Computed values

In2GaAlAs4 [R3m, no. 160], point defect Ge_{Al}, 1/4 substitution
functional: LDA
remark: doubtful: it includes the strain energy of another functional's geometry
substitution energy E_sub: 1.37 eV

AgCdInS3 [Cm, no. 8]
functional: HSE06
calculated minimum vertical band gap: 1.263 eV

InHBr [C2/m, no. 12], (110)-oriented surface, 12.7 Å thick film
functional: sX-LDA
remark: doubtful: the cells may differ in a second way, such as a distortion that only some of them made, so their differences needn't come from the stated change
ionization potential: 5.88 eV

MgGa2Se2Te2 [C2, no. 5]
functional: r2SCAN
remark: doubtful
electron band mass: 0.21 m_e

Rh5Ge3 [Pbam, no. 55], (100)-oriented surface, 10.8 Å thick film
functional: r2SCAN+D3(BJ)-ATM
work function Φ: 4.51 eV

La4SnSe3 [I4/mmm, no. 139]
functional: HISS
calculated bandgap energy: 0.00 eV

Fr2SiCl6 [Fm-3m]
functional: HSE06
calculated maximum gap around the Fermi energy: 4.883 eV
calculated occupied-unoccupied gap: 4.883 eV

HfAs [R3m], Ta substituting for Hf (site 2 of 2), 1 in 14
functional: PET-MAD-S 1.6 (machine-learned potential)
substitution energy E_sub: 1.41 eV

TeS2 (tellurium disulfide) [C2, no. 5], point defect Se_{S}, 1/16 substitution
functional: r2SCAN+D3(BJ)
cell length a: 7.923 angstrom
b lattice parameter: 4.184 angstrom
c: 4.927 angstrom
average distance from the dopant atom to the nearest neighboring atom: 2.252 angstrom
lattice volume change on a per-atom basis: 0.524 %

Ti6C2N [P42/mnm, no. 136]
functional: HSE06
electronic density of states near the Fermi level (within about 0.4 eV): 0.419 states/eV per atom

V3Ag2SbS6 [P-62m, no. 189]
functional: LDA
electronic density of states near the Fermi level (within about 0.4 eV): 0.547 states/eV per atom

Cs3PS3 [R3m], neutral Li interstitial, 56-atom cell, from the pure elements
functional: PBEsol
ΔE_f: 0.48 eV

Ta2MnRu [P4/mmm]
functional: PBEsol
magnetization M: 0.01 μB per atom

Nb2Pd [Fmmm, no. 69], point defect W_{Nb}, 1/18 substitution
functional: HSE06
electronic density of states near the Fermi level (within about 0.4 eV): 0.552 states/eV per atom

Ba2SrZn [P4/mmm], neutral Sr-on-Ba antisite, 32-atom cell
functional: r2SCAN
electronic density of states near the Fermi level (within about 0.4 eV): 1.038 states/eV per atom

NiAlNO [P4/nmm, no. 129], (100)-oriented surface, 5.3 Å thick film
functional: PBEsol
surface energy per unit area: 0.93 J/m²

La2Se3 (dilanthanum triselenide) [P21/m, no. 11], (100)-oriented surface, 8.2 Å thick film
functional: HISS
electron affinity: 3.57 eV

Ca3Mg2Ag [C2/m], neutral H interstitial, 36-atom cell
functional: optB88-vdW
electronic density of states near the Fermi level (within about 0.4 eV): 0.702 states/eV per atom

B4CO4 [I-4, no. 82]
functional: MACE-MPA-0 (machine-learned potential)
bulk modulus: 224 GPa

IrNiGe2 [Pmc21, no. 26], (010)-oriented surface, 11.9 Å thick film
functional: HSE06
remark: doubtful: it includes the strain energy of another functional's geometry
surface energy per unit area: 2.49 J/m²

MnSn2O2Cl2 [C2/m, no. 12], 2D slab, layer count 1
functional: LDA
remark: not the ground state
largest on-site spin moment: 4.331 μ_B

TaMo3 [P4/mmm], V substituting for Mo (site 1 of 4), 1 in 24
functional: r2SCAN+SOC
electronic density of states near the Fermi level (within about 0.4 eV): 0.540 states/eV per atom

RhTeBr [P3m1, no. 156], 2D slab, layer count 1
functional: r2SCAN+D3(BJ)
heat of formation: -0.54 eV atom⁻¹

MgCu2SnSe4 [P-42m, no. 111]
functional: HSE06
Hill shear modulus: 22.64 GPa
isotropic Young's modulus in the Voigt–Reuss–Hill (VRH) scheme: 59.84 GPa
single-crystal elastic constant C11: 75.07 GPa
single-crystal elastic constant C12: 48.45 GPa
single-crystal elastic constant C13: 45.82 GPa
single-crystal elastic constant C33: 73.12 GPa